Simulation summary

## TiMoGaC (P-6m2, No. 187)
r2SCAN meta-GGA results
average interband ε₂ between 800 and 2500 nm: 30

## CaRuPd2Ga4 (R-3m, No. 166)
r2SCAN meta-GGA results
heat of formation: -0.55 eV per atom

## LaTaIr2Al (I-4m2, No. 119)
r2SCAN meta-GGA results
interband imaginary permittivity ε″ at 0.5 eV: 59
interband imaginary permittivity ε″ at 0.75 eV: 53
interband imaginary permittivity ε″ at 1 eV: 31
interband imaginary permittivity ε″ at 1.25 eV: 21
interband imaginary permittivity ε″ at 1.5 eV: 18
interband imaginary permittivity ε″ at 2 eV: 15

## SrAgIn6 (P4/mmm, No. 123)
r2SCAN meta-GGA results
width of the hyperbolic region: 0.00 eV
average interband ε₂ between 800 and 2500 nm: 41